orthorhombic La$_{4}$Te$_{3}$SeCl$_{4}$ (Fmm2, #42) by r2SCAN+D3(BJ) (remark: doubtful: the cell and its end members may not have kept one structure) -> energy of mixing ΔE$_{mix}$ (reference states: LaSeCl and LaTeCl, both in space group Pmmn) 12.48 meV per atom